Simulation summary

At the transition-state theory on optB88-vdW//r2SCAN+rVV10 level, the reaction N-H* + MoCl5 → N-MoCl4* + HCl at a full inhibitor layer of butanoic acid (bound by nPrCOOH + NH2* → C4H7O2* + NH3; 4.3 per nm²) on a-Si3N4 slab terminated by NH2 (4.3 nm⁻²) and NH (4.3 nm⁻²) (supercell area 1.16 nm², p_gas = 10 Pa) (remark: not checked against measurements; from a constrained structure, not a true saddle; its edge-sharing tetrahedra may be unusually reactive; its electronic state is in doubt; one patch of a glass that a learned potential made; the separated products may be too high; the slab has a lower form; with estimated vibrations) shows a log₁₀ of the net reaction rate per surface site (s⁻¹) at 250 °C, side reactions ignored of -13.2, a log₁₀ of the net reaction rate per surface site (s⁻¹) at 400 °C, side reactions ignored of -10.7 and a log₁₀ of the net reaction rate per surface site (s⁻¹) at 550 °C, side reactions ignored of -9.1.

At the ωB97X-D3(BJ) level, gaseous PdS (name: palladium monosulfide) shows a vibrational zero-point energy of 0.028 eV and a vibrational frequency (harmonic) of 454 cm⁻¹.